Compound	Case	Theory	Remark	Result
amorphous HfO2 with 6.7 OH per nm²	(cyclopentadienyl)indium adsorbed, 1.19 nm² cell	HSE06-D3(BJ)//r²SCAN+rVV10	not checked against measurements; one patch of a glass that a learned potential made	adsorption energy for molecular (undissociated) adsorption, negative if favorable -1.03 eV
bare TiN(100) slab	reaction C8H18O3P* + H2 → OctPO3H2 + H* at a full inhibitor layer of octylphosphonic acid (bound by OctPO3H2 → PC8H18O3* + ½ H2; 5.0 per nm²), 1.78 nm² cell	rev-vdW-DF2//r²SCAN+rVV10	r2SCAN+rVV10 missed its lab check on layers' densities and losses	energy change of reaction from isolated reactants to adsorbed products 1.25 eV; reaction energy between isolated reactants and isolated products 4.13 eV; desorption energy E_des of the gas-phase product 2.88 eV
bare Ru(10-10)	reaction [C6H5N]H* + Ru(EtCp)2 → [C6H5N]Ru(EtCp)* + EtCpH (Ru(EtCp)2 = bis(ethylcyclopentadienyl)ruthenium) at a full inhibitor layer of aniline (bound by aniline → C6H6N* + ½ H2; 3.3 per nm²), 0.92 nm² cell	r²SCAN+rVV10	a spectator ligand has slipped on or left its metal; an unconfirmed saddle; r2SCAN+rVV10's magnetism here may be an artefact	q_Bader of the reacting N atom at the transition state -1.10 e; q_Bader of the reacting H atom at the transition state 0.07 e; q_Bader of the reacting Ru atom at the transition state 0.78 e; q_Bader of the reacting C atom at the transition state -0.09 e
clean (110) surface of tungsten	reaction SiH2(NEt2)2 → SiH2(NEt2)* + NEt2* (SiH2(NEt2)2 = bis(diethylamino)silane) at a full inhibitor layer of butanethiol (bound by BuSH → C4H9S* + ½ H2; 6.1 per nm²), 1.48 nm² cell, gas at 10 Pa	transition-state theory on r²SCAN+rVV10	not checked against measurements; from a constrained structure, not a true saddle; the final products' energy is unknown; the inhibitors move aside, over an unknown barrier; with estimated vibrations	log10 of net reaction events per site per second at 150 °C, disregarding competing reactions -98.8; log10 of net reaction events per site per second at 250 °C, disregarding competing reactions -80.5; log10 of net reaction events per site per second at 350 °C, disregarding competing reactions -68.0
clean (110) surface of molybdenum	reaction [O]* + MoO2Cl2 → Cl* + [O]MoO2Cl* at a full inhibitor layer of butanoic acid (bound by nPrCOOH → C4H7O* + O* + ½ H2; 3.9 per nm²), 1.54 nm² cell	optB88-vdW//r²SCAN+rVV10	not checked against measurements; what leaves is a radical	reaction energy between isolated reactants and isolated products 3.24 eV
amorphous Al2O3 with 7.2 OH per nm², carrying the product of O-H* + Ru(C6H6)(chd) → O-Ru(C6H6)(chd·H)*	reaction Ru(C6H6)(chd·H)* + H2 → RuH(C6H6)* + chd·H2, 1.11 nm² cell, gas at 10 Pa	transition-state theory on rev-vdW-DF2//r²SCAN+rVV10	not checked against measurements; a higher saddle may lie on the way; a lower path may exist; one patch of a glass that a learned potential made; the slab has a lower form	log k (base 10, k in s⁻¹) for the surface reaction from the adsorbed state at 250 °C 3.7
bare Cu(111)	reaction Ru(tmm)(CO)3 → Ru(CO)3* + tmm* (Ru(tmm)(CO)3 = tricarbonyl(trimethylenemethane)ruthenium) at a full inhibitor layer of 1,2,4-triazole (bound by triazole → C2H2N3* + ½ H2; 5.4 per nm²), 1.48 nm² cell, gas at 10 Pa	transition-state theory on optB88-vdW//r²SCAN+rVV10	not checked against measurements; a lower path may exist; from a constrained structure, not a true saddle; the final products' energy is unknown; the inhibitors move aside, over an unknown barrier; with estimated vibrations	log10 of net reaction events per site per second at 150 °C, disregarding competing reactions -18.1; log10 of net reaction events per site per second at 250 °C, disregarding competing reactions -14.7; log10 of net reaction events per site per second at 350 °C, disregarding competing reactions -12.4
disordered RuO₂ adlayer on Ru(0001) with surface OH coverage of 3.8 per nm² (model of native RuOx on Ru)	reaction O-H* + Ru(EtCp)2 → O-Ru(EtCp)* + EtCpH (Ru(EtCp)2 = bis(ethylcyclopentadienyl)ruthenium) at a full inhibitor layer of acetylacetone (enol) (bound by Hacac + OH* → C5H7O2* + H2O; 2.5 per nm²), less one molecule per cell,, 1.57 nm² cell, gas at 10 Pa	transition-state theory on r²SCAN+rVV10	not checked against measurements; from a constrained structure, not a true saddle; its electronic state is in doubt; one patch of a glass that a learned potential made; with estimated vibrations	log10 of net reaction events per site per second at 150 °C, disregarding competing reactions -15.1; log10 of net reaction events per site per second at 250 °C, disregarding competing reactions -12.3; log10 of net reaction events per site per second at 350 °C, disregarding competing reactions -10.6
hydroxylated monoclinic ZrO2(-111), with 4.5 bridging OH per nm², carrying the product of Mo(C6H6)2 → Mo(C6H6)* + C6H6	reaction Mo(C6H6)* + H2 → Mo(H2)* + C6H6 (with the co-reactant's H-H bond parted), 1.33 nm² cell	rev-vdW-DF2//r²SCAN+rVV10	not checked against measurements; the precursor's own reaction is doubtful	reaction energy between isolated reactants and isolated products 2.03 eV; overall reaction energy, separated reactants to separated products (annealed surface) 1.88 eV
hydroxylated wurtzite ZnO(0001), with 5.6 bridging OH per nm²	reaction [C4H9S]* + MoO2Cl2 → Cl* + [C4H9S]MoO2Cl at a full inhibitor layer of butanethiol (bound by BuSH + OH* → C4H9S* + H2O; 5.5 per nm²), 1.44 nm² cell, gas at 10 Pa	transition-state theory on r²SCAN+rVV10	not checked against measurements; from a constrained structure, not a true saddle; the polar slab has an unscreened field; the top may be a constrained point on the way into the layer; with estimated vibrations	log10 of the prefactor of the reaction from the adsorbed state in s⁻¹ at 400 °C 11.1
Si0.5Ge0.5(100), with OH on each dimer's Si and H on its Ge, on alternate sides of the row versus amorphous SiO2 with 4.1 OH per nm²	initial uptake of tricarbonyl(trimethylenemethane)ruthenium with no inhibitor, precursor at 10 Pa	transition-state theory on HSE06-D3(BJ)//r²SCAN+rVV10 (no better than guessing on published processes)	r2SCAN+rVV10 missed its lab check on sticking probabilities; first steps on ideal surfaces, not a film's selectivity; one patch of a glass that a learned potential made; the reference surface relaxed to a lower form; the slab has a lower form; this approach missed its lab check on selectivity; uptake on hydroxylated SiGe is rough	log10 uptake-rate ratio, hydroxylated SiGe vs. SiO₂, at 150 °C -4.7
amorphous Si2N2O with 1.7 NH2, 3.4 OH and 3.4 NH per nm²	reaction N-H* + Ru(PhEt)(Et-chd) → N-Ru(PhEt)(Et-chd·H)* (Ru(PhEt)(Et-chd) = (1-ethyl-1,4-cyclohexadiene)(ethylbenzene)ruthenium), 1.18 nm² cell, gas at 10 Pa	transition-state theory on ωB97M-V//r²SCAN+rVV10	r2SCAN+rVV10 missed its lab check on sticking probabilities; a lower path may exist; its edge-sharing tetrahedra may be unusually reactive; one patch of a glass that a learned potential made; the slab has a lower form; with estimated vibrations	log k (base 10, k in s⁻¹) for the surface reaction from the adsorbed state at 250 °C -5.3